formula	symmetry	system	theory	surface energy σ [J m⁻²]
V₂STe₂	P6̄m2	(112̄0) slab, film 5.6 angstroms in thickness	PBEsol	0.60